Computed values

Zn3CdSe4O12 (P-1) by PBE+D3 -> mean electron mass 0.66 m_e
Cd2Ti3O8 (R-3m) by r2SCAN -> mean electron mass 0.54 m_e
BaSc2ZrO6 (Pmc21) by PBEsol -> mean electron mass 1.38 m_e
MgZnCl4 (C2/m) by PBE+D3(BJ) -> mean electron mass 0.47 m_e
SnGeSSe (Pmc21), isolated sheet, N = 2 layers by PBE -> mean electron mass 0.42 m_e
WMoSe3Te (C2/m), isolated sheet, N = 2 layers by r2SCAN -> mean electron mass 0.51 m_e
Mo4S3Te5 (Pm) by LDA -> mean electron mass 0.54 m_e
Cs4Hg2Te3S (Pm) by PBEsol -> mean electron mass 0.41 m_e
Mg2TiSnO6 (R3) by PBEsol+U -> mean electron mass 0.65 m_e
Pb2HfTiO6 (I4/m) by MS2 (remark: doubtful) -> mean electron mass 0.28 m_e
ZnCd3Te2Se2 (Fmm2) by PBE -> mean electron mass 0.05 m_e
HfTiZr2O8 (P-42m) by vdW-DF-cx (remark: doubtful) -> mean electron mass 2.16 m_e
1T-HfS2, isolated sheet, N = 3 layers by rev-vdW-DF2 -> mean electron mass 0.43 m_e
AgMg2GaSe2S2 (Pmn21) by mBJ -> mean electron mass 0.28 m_e
MgTiO3 (C2/m) by PBE -> mean electron mass 3.00 m_e
Ga2TeSe (P63mc) by r2SCAN+D3(BJ) (remark: doubtful) -> mean electron mass 0.14 m_e